With rev-vdW-DF2, we obtain for the reaction Rh(Me-amd)(CO)2* → Rh(Me-amd)(CO)* + CO* on Rh(111) precovered with 1.9 Me-amd per nm² (1.57 nm² cell, Me-amd: N,N'-dimethylacetamidinate) a stretched Rh-C bond length in the TS geometry (bond breaking) of 2.73 Å, a magnitude of the imaginary vibrational wavenumber at the saddle point, slab kept rigid of 167 1/cm, a transition-state net Bader charge of the adsorbate of -0.43 e and a change in forward activation energy on including zero-point energy of -0.01 eV.